compound; space group; case; lab value; method; remark; result
hcp Al; P63/mmc; point defect H_i^{0}, 36-atom supercell, referenced to the pure elements; -; r2SCAN; doubtful: it includes the strain energy of another functional's geometry; defect formation enthalpy ΔHf 0.80 eV
tetragonal In2GaP3 (indium gallium phosphide); I-4m2; point defect S_P (next to 4 In), substituted fraction x = 1/15; -; PBEsol+D3(BJ); -; "calculated largest eigenvalue gap in the neighborhood of the Fermi level 0.699 eV; calculated E_LUMO − E_HOMO 0.000 eV"
In2SeS; P-3m1; sheet, 2 layers; -; PBE+D3(BJ)-ATM; -; calculated band gap 1.23 eV
rhombohedral ordered Mg0.5Zn0.5SiO3; R3; -; -; PBE; -; "average high-frequency dielectric constant 3.492; static refractive index n(0) averaged over directions 1.869"
ferroelectric orthorhombic HfO2(100) surface; -; film 10.4 angstroms in thickness; -; PET-MAD-S 1.6 (machine-learned potential); -; specific surface energy 1.52 J/m2
monoclinic ordered Sn0.25Si0.5Ge0.25; Cm; -; -; LDA; -; volume 23.2 Å³/atom
trigonal W2MoN3 (tungsten molybdenum nitride); P3m1; point defect Sb_Mo (site 2 of 2), substituted fraction x = 1/8; -; PBEsol; doubtful: it includes the strain energy of another functional's geometry; energy of substitution 2.71 eV
cubic ZnTe(110) surface; -; film 4.4 angstroms in thickness; surface energy = 0.56 J/m² ((110) face, fracture energy, fracture experiments); MACE-MPA-0+D3(BJ) (machine-learned potential); -; specific surface energy 0.37 J/m2
CsNaCl2; R-3m; (11-20) surface, 6.7 Å film; -; HSE06@PBE; -; calculated band gap 5.21 eV
tetragonal YScInN3 (yttrium scandium indium nitride); I4mm; point defect Vac_Sc^{0}, 30-atom simulation cell; -; PBEsol; doubtful: the moment doesn't fit the electron count, so bands are partly filled on this k-mesh; "net spin magnetic moment per cell 1.841 μB; max. atomic spin moment ms 0.224 μB"
rhombohedral Pt-Pd-Bi compound PtPd2Bi3(11-20) surface; R-3c; film 11.2 angstroms in thickness; -; PBEsol; -; specific surface energy 0.78 J/m2
hcp Cu(0001) surface; -; film 6.2 angstroms in thickness; Cu (Fm-3m): mean surface energy = 1.78 J/m²; r2SCAN; doubtful: it includes the strain energy of another functional's geometry; specific surface energy 1.53 J/m2